r2SCAN + harmonic transition-state theory predicts that oxygen vacancy (V_O) in the vicinity of the SiO2/Si(001) interface (0.1 Å into the Si from interface 1, total charge 0, reaction: Si-Si + HF → Si-F + H-Si) (remark: one path at one site in one model; only H's modes are counted; no tunnelling; not checked against measurements) has a forward H/D kinetic isotope effect at 125 °C of 3.9, a forward H/D kinetic isotope effect at 400 °C of 2.4, a k_H/k_D for the reverse reaction at 125 °C of 2.3 and a k_H/k_D for the reverse reaction at 400 °C of 1.8.